Simulation summary

crystal, space group, system, method, instantaneous local moment along one axis by DMFT on the frontier bands [μB]
Ba2HfNbO6, Fm-3m, "u: 3.9, j: 0.35, bands: r2scan, kelvin: 600", r²SCAN+DMFT on the frontier bands at 600 K with U = 3.9 eV and J = 0.35 eV, 1
monoclinic LaCrSbO₆, "C2, no. 5", "bands: pbesol, kelvin: 600", PBEsol+DMFT on the frontier bands at 600 K, 2